* YIr3B2 [P6/mmm], C substituting for B, 1 in 12: DFT (PBEsol) lattice constant a 5.400 Å, lattice constant c 3.137 Å, mean distance from the doped site to its 6 nearest neighbours 2.156 Å, change in volume per atom -0.182 %